compound; space group; system; functional; remark; result
HfO2; Pca21; Si on Hf's site next to Si on Hf's site, charge +1, spin 1/2, about C1 symmetry, nucleus: Hf with 7 O at 2.09 to 2.26 Å, 3.71 Å from the atom with the most spin; PBEsol on HSE06 geometries; "a lower, rearranged state exists; the electron may be partly the host's own"; atomic spin population (Voronoi partitioning) 0.001 electrons
4H-silicon carbide; #186; pair made of a B dopant on a Si site and a vanadium dopant on a Si site, 4H polytype, charge -1, spin 1/2, on the hexagonal site of Si and the quasi-cubic site of Si, about C1 symmetry, nucleus: Si with 4 C at 1.88 to 1.90 Å, 3.01 Å from the atom with the most spin; DD-PBE0 on HSE06 geometries; -; atomic spin population (Voronoi partitioning) 0.006 electrons
diamond cubic silicon; #227; S-Se pair (S_Si–Se_Si), charge +1, spin 1/2, about C3v symmetry, nucleus: Si with 3 Si at 2.33 to 2.35 Å and 1 Se at 2.41 Å, 4.77 Å from the atom with the most spin, mean of 3 alike; hybrid DFT (HSE06); "probably depends on the cell's size; sensitive to the k-mesh"; "atomic spin population (Voronoi partitioning) 0.046 electrons; local s-channel spin population (PAW-sphere projection) 0.002 electrons; p contribution to the site's PAW-sphere spin magnetisation 0.014 electrons; Nd↑ − Nd↓ in the atom's PAW sphere 0.001 electrons"